Computed values

compound  space group  method  remark  result  experiment
tetragonal Ti2WFe  P4/mmm, #123  r2SCAN  -  antiferromagnetic ordering temperature 826 K; T_MFA 1190 K; Weiss temperature 1100 K; magnon bandwidth 510 meV  -
monoclinic NbV2Al2  C2/m, #12  r2SCAN  The state that began with all its spins parallel has lost its moments, and lies 3.5 meV per spin above this order in r2SCAN, which is far less than parallel spins do in the model. So its spins don't follow the model, and none of these values can be relied on  antiferromagnetic ordering temperature 113 K; largest spin-wave velocity 100 km/s; slowest spin-wave velocity vsw 43 km/s  -
monoclinic Cr2NiIr2  C2/m, #12  r2SCAN  -  antiferromagnetic ordering temperature 423 K; T_MFA 602 K; Weiss temperature -910 K; magnon bandwidth 224 meV; largest spin-wave velocity 96 km/s; slowest spin-wave velocity vsw 67 km/s  -
La2FeSi2  C2/m  r2SCAN  -  antiferromagnetic ordering temperature 237 K; T_MFA 403 K; Weiss temperature -656 K; slowest spin-wave velocity vsw 38 km/s  -
tetragonal La2CoPtN  P4/mmm, #123  r2SCAN  -  antiferromagnetic ordering temperature 339 K; largest spin-wave velocity 71 km/s; slowest spin-wave velocity vsw 40 km/s  -
tetragonal Sr4Mn3O10  I4/mmm, #139  r2SCAN  -  antiferromagnetic ordering temperature 116 K; T_MFA 240 K; Weiss temperature -349 K; magnon bandwidth 42 meV; largest spin-wave velocity 14 km/s  -
tetragonal RaMn2P2  I4/mmm, #139  r2SCAN  -  antiferromagnetic ordering temperature 410 K  -
monoclinic ordered K0.5Li0.5MnSi2O6  C2/m, #12  r2SCAN+U  -  antiferromagnetic ordering temperature 7.1 K  -
cubic Cr6AlGe  Pm-3, #200  r2SCAN  The state that began with all its spins parallel has lost its moments, and lies 96 meV per spin above this order in r2SCAN, which is far less than parallel spins do in the model. So its spins don't follow the model, and none of these values can be relied on  antiferromagnetic ordering temperature 580 K; largest spin-wave velocity 160 km/s  -
MnTeO4  Cmmm  r2SCAN  -  antiferromagnetic ordering temperature 163 K; T_MFA 222 K; Weiss temperature -45 K; magnon bandwidth 36 meV; largest spin-wave velocity 9.4 km/s  -
NbCo2Ru  P4/mmm  r2SCAN  With all its spins parallel, the crystal lies 62 meV per spin above this order in r2SCAN, which is far less than in the model. So its spins don't follow the model, and none of these values can be relied on  antiferromagnetic ordering temperature 440 K; T_MFA 652 K; Weiss temperature -671 K; magnon bandwidth 307 meV; largest spin-wave velocity 74 km/s; slowest spin-wave velocity vsw 44 km/s  -
orthorhombic YZrCo2Zn  Imm2, #44  r2SCAN  -  antiferromagnetic ordering temperature 168 K; largest spin-wave velocity 25 km/s; slowest spin-wave velocity vsw 17 km/s  -
Ti4MnPd3  P4/mmm  r2SCAN  -  antiferromagnetic ordering temperature 161 K  -
CrAl2  Pnma  r2SCAN  -  antiferromagnetic ordering temperature 813 K; T_MFA 1030 K; Weiss temperature -70 K; magnon bandwidth 282 meV; largest spin-wave velocity 52 km/s  -
monoclinic iron orthotitanate  P21, #4  r2SCAN  -  antiferromagnetic ordering temperature 62 K; T_MFA 250 K; Weiss temperature -300 K  Fe2TiO4 (ulvöspinel, Fd-3m): Néel temperature = 120 K (approximate)
GaVO2  C2/m  r2SCAN  -  antiferromagnetic ordering temperature 152 K; Weiss temperature 33 K  -